## CH3CHI* on Ru(0001) bearing 1.9 pre-adsorbed 1,3-cyclohexadiene (chd) molecules per nm², 1.59 nm² cell, chd: 1,3-cyclohexadiene
rev-vdW-DF2 results
remark: an adsorbed state may be short-lived
shortest H–Ru bond length between adsorbate and surface: 1.97 angstrom
shortest I–Ru bond length between adsorbate and surface: 2.77 angstrom
max. C-H bond length (adsorbate): 1.22 angstrom
internal C-C bond length of the adsorbate: 1.44 angstrom
C–I bond distance in the adsorbate: 2.17 angstrom